DFT results

r²SCAN+rVV10 predicts that ZnHg₂Se₃ in Cc, no. 9 has a partial DOS of Hg 5d states at E_F per eV and Hg atom of 0.001, a partial DOS of Zn 3d states at E_F per eV and Zn atom of 0.00 and a partial DOS of Se 4p states at E_F per eV and Se atom of 0.004. r²SCAN gives Mg₅La₄Sr in P4/mmm, no. 123 a partial DOS of Sr 4d states at E_F per eV and Sr atom of 0.79, a partial DOS of La 5d states at E_F per eV and La atom of 1.32 and a partial DOS of La 4f states at E_F per eV and La atom of 0.11. r²SCAN gives Pd₂CoTe₄ in C2/m, no. 12 a partial DOS of Co 3d states at E_F per eV and Co atom of 0.83, a partial DOS of Pd 4d states at E_F per eV and Pd atom of 0.41, a partial DOS of Te 5s states at E_F per eV and Te atom of 0.039 and a partial DOS of Te 5p states at E_F per eV and Te atom of 0.52. r²SCAN predicts that CoPt2Cu in R-3m has a partial DOS of Co 3d states at E_F per eV and Co atom of 1.41, a partial DOS of Pt 5d states at E_F per eV and Pt atom of 0.53 and a partial DOS of Cu 3d states at E_F per eV and Cu atom of 0.12. r²SCAN predicts that Zn₃Ag₃Mg₂ in Pmmm, no. 47 has a partial DOS of Ag 4d states at E_F per eV and Ag atom of 0.029 and a partial DOS of Zn 3d states at E_F per eV and Zn atom of 0.004. r²SCAN gives Y2FeIr4P3 in P-4m2 a partial DOS of Y 4d states at E_F per eV and Y atom of 0.25, a partial DOS of Fe 3d states at E_F per eV and Fe atom of 0.24, a partial DOS of Ir 5d states at E_F per eV and Ir atom of 0.19 and a partial DOS of P 3p states at E_F per eV and P atom of 0.11. r²SCAN gives La₂C₂Se in C2/c, no. 15 a partial DOS of La 5d states at E_F per eV and La atom of 0.36, a partial DOS of La 4f states at E_F per eV and La atom of 0.081, a partial DOS of C 2p states at E_F per eV and C atom of 0.20 and a partial DOS of Se 4p states at E_F per eV and Se atom of 0.050. r²SCAN gives Nb₂Ta₈Zr in C2/m, no. 12 a partial DOS of Zr 4d states at E_F per eV and Zr atom of 1.35, a partial DOS of Ta 5d states at E_F per eV and Ta atom of 1.17 and a partial DOS of Nb 4d states at E_F per eV and Nb atom of 1.16. r²SCAN predicts that GaIr₃Zr₂ in P6₃/mmc, no. 194 has a partial DOS of Zr 4d states at E_F per eV and Zr atom of 0.82, a partial DOS of Ir 5d states at E_F per eV and Ir atom of 0.46, a partial DOS of Ga 4s states at E_F per eV and Ga atom of 0.049 and a partial DOS of Ga 4p states at E_F per eV and Ga atom of 0.48. r²SCAN gives Ag2TeSe3 in Immm a partial DOS of Ag 4d states at E_F per eV and Ag atom of 0.13, a partial DOS of Te 5s states at E_F per eV and Te atom of 0.051, a partial DOS of Te 5p states at E_F per eV and Te atom of 0.15 and a partial DOS of Se 4p states at E_F per eV and Se atom of 0.34. r²SCAN gives BaIr3Si7 in R-3c a partial DOS of Ba 5d states at E_F per eV and Ba atom of 0.22, a partial DOS of Ir 5d states at E_F per eV and Ir atom of 0.27 and a partial DOS of Si 3p states at E_F per eV and Si atom of 0.22. r²SCAN predicts that Al₉Pt₂La in I4₁/amd, no. 141 has a partial DOS of La 5d states at E_F per eV and La atom of 0.46, a partial DOS of La 4f states at E_F per eV and La atom of 0.15, a partial DOS of Pt 5d states at E_F per eV and Pt atom of 0.12 and a partial DOS of Al 3p states at E_F per eV and Al atom of 0.17. r²SCAN gives Al₃NiCa₃Ge₂ in P-62m, no. 189 a partial DOS of Ca 3d states at E_F per eV and Ca atom of 0.24, a partial DOS of Ni 3d states at E_F per eV and Ni atom of 0.20, a partial DOS of Al 3p states at E_F per eV and Al atom of 0.30, a partial DOS of Ge 4s states at E_F per eV and Ge atom of 0.009 and a partial DOS of Ge 4p states at E_F per eV and Ge atom of 0.36. r²SCAN gives Hf3Pd2Zn in P4mm a partial DOS of Hf 5d states at E_F per eV and Hf atom of 0.67, a partial DOS of Pd 4d states at E_F per eV and Pd atom of 0.22 and a partial DOS of Zn 3d states at E_F per eV and Zn atom of 0.009. r²SCAN predicts that GaMnMo₂N in P4/mmm, no. 123 has a partial DOS of Mo 4d states at E_F per eV and Mo atom of 0.89, a partial DOS of Mn 3d states at E_F per eV and Mn atom of 0.46, a partial DOS of Ga 4s states at E_F per eV and Ga atom of 0.018, a partial DOS of Ga 4p states at E_F per eV and Ga atom of 0.16 and a partial DOS of N 2p states at E_F per eV and N atom of 0.048. r²SCAN+rVV10 gives Ac₃PbTe₂ in Immm, no. 71 a partial DOS of Pb 6s states at E_F per eV and Pb atom of 0.002, a partial DOS of Pb 6p states at E_F per eV and Pb atom of 0.14, a partial DOS of Ac 6d states at E_F per eV and Ac atom of 0.50, a partial DOS of Ac 5f states at E_F per eV and Ac atom of 0.070, a partial DOS of Te 5s states at E_F per eV and Te atom of 0.003 and a partial DOS of Te 5p states at E_F per eV and Te atom of 0.047. r²SCAN predicts that Ir₃Rh₃La₂B₄ in P2/m, no. 10 has a partial DOS of La 5d states at E_F per eV and La atom of 0.26, a partial DOS of La 4f states at E_F per eV and La atom of 0.072, a partial DOS of Rh 4d states at E_F per eV and Rh atom of 0.44, a partial DOS of Ir 5d states at E_F per eV and Ir atom of 0.47 and a partial DOS of B 2p states at E_F per eV and B atom of 0.24. r²SCAN predicts that Ti4MnPd15 in P4/mmm has a partial DOS of Ti 3d states at E_F per eV and Ti atom of 0.32, a partial DOS of Mn 3d states at E_F per eV and Mn atom of 0.14 and a partial DOS of Pd 4d states at E_F per eV and Pd atom of 0.12. r²SCAN gives Mg3InSn2 in Cmmm a partial DOS of In 5s states at E_F per eV and In atom of 0.12, a partial DOS of In 5p states at E_F per eV and In atom of 0.42, a partial DOS of Sn 5s states at E_F per eV and Sn atom of 0.077 and a partial DOS of Sn 5p states at E_F per eV and Sn atom of 0.48. r²SCAN predicts that ZnCo₂Mn in P4/mmm, no. 123 has a partial DOS of Mn 3d states at E_F per eV and Mn atom of 1.31, a partial DOS of Co 3d states at E_F per eV and Co atom of 1.22 and a partial DOS of Zn 3d states at E_F per eV and Zn atom of 0.036. r²SCAN predicts that Al₄Ga₃InBa₂ in P-4m2, no. 115 has a partial DOS of Ba 5d states at E_F per eV and Ba atom of 0.17, a partial DOS of In 5s states at E_F per eV and In atom of 0.036, a partial DOS of In 5p states at E_F per eV and In atom of 0.14, a partial DOS of Ga 4s states at E_F per eV and Ga atom of 0.026, a partial DOS of Ga 4p states at E_F per eV and Ga atom of 0.20 and a partial DOS of Al 3p states at E_F per eV and Al atom of 0.15. r²SCAN gives In₂FeLa in Cmcm, no. 63 a partial DOS of La 5d states at E_F per eV and La atom of 0.67, a partial DOS of La 4f states at E_F per eV and La atom of 0.044, a partial DOS of Fe 3d states at E_F per eV and Fe atom of 0.54, a partial DOS of In 5s states at E_F per eV and In atom of 0.014 and a partial DOS of In 5p states at E_F per eV and In atom of 0.26. r²SCAN+rVV10 predicts that La₆Sb₂Te₃S in C2/m, no. 12 has a partial DOS of S 3p states at E_F per eV and S atom of 0.030. r²SCAN predicts that Ga₁₁NiLa in C2/m, no. 12 has a partial DOS of La 5d states at E_F per eV and La atom of 0.43, a partial DOS of La 4f states at E_F per eV and La atom of 0.19, a partial DOS of Ni 3d states at E_F per eV and Ni atom of 0.41, a partial DOS of Ga 4s states at E_F per eV and Ga atom of 0.092 and a partial DOS of Ga 4p states at E_F per eV and Ga atom of 0.22. r²SCAN predicts that AuRh₃B in R-3m, no. 166 has a partial DOS of Rh 4d states at E_F per eV and Rh atom of 1.08, a partial DOS of Au 5d states at E_F per eV and Au atom of 0.35 and a partial DOS of B 2p states at E_F per eV and B atom of 0.12. r²SCAN gives Ti3AgC in Cmcm a partial DOS of Ti 3d states at E_F per eV and Ti atom of 1.10, a partial DOS of Ag 4d states at E_F per eV and Ag atom of 0.11 and a partial DOS of C 2p states at E_F per eV and C atom of 0.063. r²SCAN gives In₇Au₄Mg₃ in C2/m, no. 12 a partial DOS of Au 5d states at E_F per eV and Au atom of 0.063, a partial DOS of In 5s states at E_F per eV and In atom of 0.12 and a partial DOS of In 5p states at E_F per eV and In atom of 0.36. r²SCAN predicts that Ti₃ScMg₂S₈ in R-3m, no. 166 has a partial DOS of Sc 3d states at E_F per eV and Sc atom of 0.10, a partial DOS of Ti 3d states at E_F per eV and Ti atom of 0.70 and a partial DOS of S 3p states at E_F per eV and S atom of 0.026. r²SCAN+rVV10 predicts that Ba4SnTeI2 in P2/m has a partial DOS of Ba 5d states at E_F per eV and Ba atom of 0.14, a partial DOS of Sn 5s states at E_F per eV and Sn atom of 0.00, a partial DOS of Sn 5p states at E_F per eV and Sn atom of 0.39, a partial DOS of Te 5s states at E_F per eV and Te atom of 0.00, a partial DOS of Te 5p states at E_F per eV and Te atom of 0.002 and a partial DOS of I 5p states at E_F per eV and I atom of 0.005. r²SCAN predicts that In₂TiHf in P4/mmm, no. 123 has a partial DOS of Hf 5d states at E_F per eV and Hf atom of 0.84, a partial DOS of Ti 3d states at E_F per eV and Ti atom of 1.07, a partial DOS of In 5s states at E_F per eV and In atom of 0.011 and a partial DOS of In 5p states at E_F per eV and In atom of 0.15. r²SCAN gives Ni₄Sr₂GeSb₃ in P-4m2, no. 115 a partial DOS of Sr 4d states at E_F per eV and Sr atom of 0.36, a partial DOS of Ni 3d states at E_F per eV and Ni atom of 0.65, a partial DOS of Ge 4s states at E_F per eV and Ge atom of 0.10, a partial DOS of Ge 4p states at E_F per eV and Ge atom of 0.30, a partial DOS of Sb 5s states at E_F per eV and Sb atom of 0.036 and a partial DOS of Sb 5p states at E_F per eV and Sb atom of 0.41. r²SCAN+rVV10 gives Sc₂LiTe₃ in Immm, no. 71 a partial DOS of Sc 3d states at E_F per eV and Sc atom of 1.15, a partial DOS of Te 5s states at E_F per eV and Te atom of 0.002 and a partial DOS of Te 5p states at E_F per eV and Te atom of 0.064.